Computed values

| compound | symmetry | theory | remark | energy of formation [eV per atom] | experiment |
|---|---|---|---|---|---|
| rhombohedral STe₆Zn₇ | R-3m | r²SCAN | - | -0.26 | - |
| La3PdGa5 | P-62m | PBEsol | - | -0.69 | - |
| Li4CuBr5 | R3m | MS2 | doubtful: it includes the strain energy of another functional's geometry | -1.39 | - |
| tetragonal AlGaPd₂Sr | I-4m2 | HSE06 | - | -0.79 | - |
| rhombohedral ordered Mg₀.₂₅Zn₀.₇₅S₀.₅Se₀.₅ | R3m | SevenNet-l3i5 (machine-learned potential) | - | -0.91 | - |
| rhombohedral Al₃PtTi₂ | R-3m | HSE06 | - | -0.73 | - |
| cubic PdSi | Pm-3m | RPA@r2SCAN | - | -0.20 | PdSi (Pnma): formation enthalpy = -57.8 kJ/mol |
| tetragonal Ge₄Pt₃Sr₂Zn | P-4m2 | HSE06 | - | -0.77 | - |
| TaVW2 | Fm-3m | vdW-DF2 | - | -0.04 | - |
| orthorhombic Cs₂HfNa₂Se₄ | C222 | r²SCAN | - | -1.49 | - |
| monoclinic Co₃MnPt₂ | C2/m | PBEsol | - | -0.02 | - |
| tetragonal Br₄Cl₂Cs₂Te | I4/mmm | r²SCAN | - | -1.42 | - |
| ScHf2NbC4 | P2/m | PET-OMAD-S (machine-learned potential) | - | -0.83 | - |
| monoclinic GeMnS₄ | C2/m | r2SCAN+rVV10 | - | -0.63 | - |
| monoclinic Cd₃SeSn₂Te₄ | Cm | AM05 | doubtful: it includes the strain energy of another functional's geometry | -0.21 | - |
| tetragonal B₂CaSe₄ | I4/m | HSE06 | - | -0.68 | - |